Ge$_{43}$Si$_{19}$Te$_{38}$ glass
functional: r²SCAN
remark: a learned potential made the glass
DC dielectric constant: 20.0

Sb$_{22}$S$_{78}$ glass
functional: r²SCAN
remark: a learned potential made the glass
DC dielectric constant: 12.5

36.1Al$_2$O$_3$·47.6SiO$_2$·16.3ZnO glass
functional: r²SCAN
remark: a learned potential made the glass
DC dielectric constant: 7.21

amorphous Si81Ca19 oxynitride with 38% N
functional: r²SCAN
remark: a learned potential made the glass
DC dielectric constant: 8.02

amorphous Zr57Mg29La14 oxide
functional: r²SCAN
remark: a learned potential made the glass
DC dielectric constant: 21.1

60.6SiO$_2$·14.3Y$_2$O$_3$·25.1TiO$_2$ glass
functional: r²SCAN
remark: a learned potential made the glass
DC dielectric constant: 9.77

amorphous Ti61Hf39 oxide
functional: r²SCAN
remark: a learned potential made the glass
DC dielectric constant: 26.0

amorphous Si72Ca17Y11 oxynitride with 39% N
functional: r²SCAN
remark: a learned potential made the glass
DC dielectric constant: 9.26